Calculated properties

| crystal | space group | system | theory | remark | heat of formation [eV/atom] |
|---|---|---|---|---|---|
| EuCd2As2 | P-3m1 | - | DFT-PBE | - | -0.63 |
| RhNiCu intermetallic | Imm2, No. 44 | - | PET-OMat-S (machine-learned potential) | - | 0.08 |
| platinum nickel germanide (PtNiGe2) | Pmn2_1, No. 31 | - | DFT (LDA) | - | -0.43 |
| TiNbMo2 intermetallic | C2/m, No. 12 | - | LDA+SOC | doubtful: it includes the strain energy of another functional's geometry | -0.06 |
| indium gallium antimonide (InGaSb2) | C222, No. 21 | - | DFT-r2SCAN | - | 0.02 |
| cadmium zinc telluride (CdZnTe2) | P3m1, No. 156 | - | MS2 | doubtful: it includes the strain energy of another functional's geometry | -0.37 |
| anti-ThCr2Si2-type La2BiO2 | - | - | MS2 | doubtful: it includes the strain energy of another functional's geometry | -2.83 |
| Sn2GeSi | P-4m2 | - | DFT-PBE | doubtful: it includes the strain energy of another functional's geometry | 0.10 |
| Au2Ni2Pd2InGe | P3m1, No. 156 | 1/1 superlattice | SCAN | doubtful: it includes the strain energy of another functional's geometry | 0.09 |
| A15 niobium-germanium | Pm-3n, No. 223 | - | MACE-MPA-0 (machine-learned potential) | - | -0.31 |
| TaNbW2S4Se4 | Pm | 1 + 1 superlattice | DFT-r2SCAN | doubtful: it includes the strain energy of another functional's geometry | -0.93 |
| Mo6IrPt intermetallic | Pm-3, No. 200 | 1/1 superlattice | DFT-PBEsol | doubtful: it includes the strain energy of another functional's geometry | -0.09 |